ScIr2O6 in P-31m
functional: r2SCAN meta-GGA
ρ: 8.56 g/cm³
E_hull (compound itself excluded from the hull): 110 meV per atom
cohesive energy E_c: 5.52 eV atom⁻¹
density of states at the Fermi level: 0.45 per eV per atom